Task: estimate the DFT-r2SCAN result for CaGe7N10 in Pc.
Answer: closest Ge–N contact distance 1.78 angstrom and closest Ca–N contact distance 2.42 angstrom

Q: What does r2SCAN+rVV10 give for Np3CeTl3S8 in R-3m, no. 166?
A: The closest Np–S contact distance is 2.78 angstrom, the closest Ce–S contact distance is 2.80 angstrom and the closest Tl–S contact distance is 3.23 angstrom.

Q: What does r2SCAN+U give for MnZnCs2F6 in Fm-3m, no. 225?
A: The closest Zn–F contact distance is 2.09 angstrom, the closest Mn–F contact distance is 2.18 angstrom and the closest Cs–F contact distance is 3.02 angstrom.

Task: estimate the DFT-r2SCAN result for Ir2FeMg in Fm-3m, no. 225.
Answer: closest Fe–Ir contact distance 2.63 angstrom and closest Mg–Ir contact distance 2.63 angstrom

Q: What does r2SCAN+rVV10 give for CuS2BrO8 in C2/m?
A: The closest S–O contact distance is 1.43 angstrom, the closest Cu–O contact distance is 1.93 angstrom and the closest Br–O contact distance is 1.97 angstrom.

Task: estimate the DFT-r2SCAN result for NbTiBa2S6 in R-3m, no. 166.
Answer: closest Ti–S contact distance 2.39 angstrom, closest Nb–S contact distance 2.44 angstrom and closest Ba–S contact distance 3.39 angstrom

Task: estimate the DFT-r2SCAN result for CrMg14Sb in P-6m2, no. 187.
Answer: closest Mg–Cr contact distance 3.09 angstrom, nearest-neighbour spacing d(Mg–Mg) 3.10 angstrom and closest Mg–Sb contact distance 3.16 angstrom

Task: estimate the DFT-r2SCAN result for GaTi3C in Pmmm, no. 47.
Answer: closest Ti–C contact distance 2.05 angstrom and closest Ti–Ga contact distance 2.87 angstrom

Task: estimate the DFT-r2SCAN result for GaNiSb in F-43m, no. 216.
Answer: closest Ni–Ga contact distance 2.58 angstrom and closest Ni–Sb contact distance 2.58 angstrom

Q: What does r2SCAN+U give for Cu3BrF4 in P-1?
A: The closest Cu–F contact distance is 1.87 angstrom and the closest Cu–Br contact distance is 2.41 angstrom.

Task: estimate the DFT-r2SCAN result for Eu3CmV4O16 in C222, no. 21.
Answer: closest V–O contact distance 1.71 angstrom, closest Eu–O contact distance 2.36 angstrom and closest curium–oxygen separation 2.38 angstrom

Task: estimate the r2SCAN+rVV10 result for C10H20O6 in P21, no. 4.
Answer: closest H–O contact distance 0.98 angstrom, closest C–H contact distance 1.09 angstrom and closest C–O contact distance 1.40 angstrom

Q: What does DFT-r2SCAN give for InY2B2 in Cmmm, no. 65?
A: The nearest-neighbour spacing d(B–B) is 1.68 angstrom, the closest Y–B contact distance is 2.61 angstrom and the nearest-neighbour spacing d(In–In) is 3.20 angstrom.

Q: What does r2SCAN+rVV10 give for Pu2Cs3Br5Cl2 in I4/mmm, no. 139?
A: The closest Pu–Cl contact distance is 2.76 angstrom, the closest Pu–Br contact distance is 2.93 angstrom, the closest Cs–Cl contact distance is 3.36 angstrom and the closest Cs–Br contact distance is 3.76 angstrom.

Task: estimate the DFT-r2SCAN result for Ru4NiTi5 in P4/mmm, no. 123.
Answer: closest Ti–Ni contact distance 2.61 angstrom and closest Ti–Ru contact distance 2.64 angstrom

Task: estimate the DFT-r2SCAN result for L12 Al3Mg.
Answer: closest Mg–Al contact distance 2.90 angstrom

Q: What does DFT-r2SCAN give for Pd7S4 in P21212?
A: The closest Pd–S contact distance is 2.29 angstrom.

Task: estimate the DFT-r2SCAN result for Cu3CaBa2O6 in P4/mmm, no. 123.
Answer: closest Cu–O contact distance 1.76 angstrom, closest Ca–O contact distance 2.46 angstrom and closest Ba–O contact distance 2.80 angstrom

Task: estimate the DFT-r2SCAN result for ordered Hf0.75Zr0.25C in Pm-3m, no. 221.
Answer: closest Hf–C contact distance 2.33 angstrom and closest Zr–C contact distance 2.33 angstrom

Task: estimate the DFT-r2SCAN result for Pt2Cu5Al in Pbam.
Answer: closest Pt–Al contact distance 2.53 angstrom and nearest-neighbour spacing d(Cu–Cu) 2.58 angstrom

Q: What does DFT-r2SCAN give for MgSrBa2 in P4/mmm, no. 123?
A: The closest Ba–Mg contact distance is 3.76 angstrom and the nearest-neighbour spacing d(Sr–Sr) is 4.41 angstrom.

Q: What does DFT-r2SCAN give for GaLaO2S in P4mm, no. 99?
A: The closest Ga–O contact distance is 2.03 angstrom, the closest Ga–S contact distance is 2.25 angstrom and the closest La–O contact distance is 2.41 angstrom.

Task: estimate the DFT-r2SCAN result for MgP2 in Pna21.
Answer: nearest-neighbour spacing d(P–P) 2.17 angstrom and closest Mg–P contact distance 2.55 angstrom

Task: estimate the DFT-r2SCAN result for GaRuU in P-62m, no. 189.
Answer: closest Ru–Ga contact distance 2.59 angstrom and closest U–Ru contact distance 2.88 angstrom

Q: What does DFT-r2SCAN give for Ir8Sr3B6 in Fmmm, no. 69?
A: The closest Ir–B contact distance is 2.14 angstrom, the closest Sr–B contact distance is 3.03 angstrom and the nearest-neighbour spacing d(Sr–Sr) is 3.11 angstrom.

Task: estimate the DFT-r2SCAN result for ordered ScMg0.5Zn0.5 in P4/mmm, no. 123.
Answer: closest Sc–Zn contact distance 2.88 angstrom and closest Sc–Mg contact distance 3.15 angstrom

Task: estimate the r2SCAN+rVV10 result for Nb3IrS8 in C2/m, no. 12.
Answer: closest Ir–S contact distance 2.42 angstrom and closest Nb–S contact distance 2.46 angstrom

Q: What does DFT-r2SCAN give for Al6YSr in Pmm2, no. 25?
A: The nearest-neighbour spacing d(Al–Al) is 2.70 angstrom, the closest Y–Al contact distance is 3.13 angstrom and the closest Sr–Al contact distance is 3.21 angstrom.

Task: estimate the DFT-r2SCAN result for Au4PdBa8 in R-3m, no. 166.
Answer: closest Ba–Au contact distance 3.24 angstrom and closest Ba–Pd contact distance 3.24 angstrom

Q: What does r2SCAN+rVV10 give for PaHTeSe in R3m, no. 160?
A: The closest Pa–H contact distance is 2.28 angstrom, the closest Pa–Se contact distance is 2.85 angstrom and the closest H–Te contact distance is 3.01 angstrom.

Q: What does r2SCAN+rVV10 give for AgGaCl4 (silver tetrachlorogallate) in P-42c, no. 112?
A: The closest Ga–Cl contact distance is 2.19 angstrom and the closest Ag–Cl contact distance is 2.56 angstrom.

Task: estimate the DFT-r2SCAN result for ordered ScAs0.25P0.75 in Cmmm, no. 65.
Answer: closest Sc–P contact distance 2.65 angstrom and closest Sc–As contact distance 2.70 angstrom